With DFT (r2SCAN), we obtain for Nb6FeSn (No. 200) a tin electric field gradient (V_zz) of 0.13 ×10²¹ V/m² and a quadrupole asymmetry parameter for tin of 0.05.
Calculations on SrLaZn3 (Cmcm) with DFT (r2SCAN) yield a strontium electric field gradient (V_zz) of 0.65 ×10²¹ V/m², an unsigned quadrupole coupling constant (QCC) of Sr of 4.81 MHz and a highest ν_NQR(Sr) of 0.784 MHz.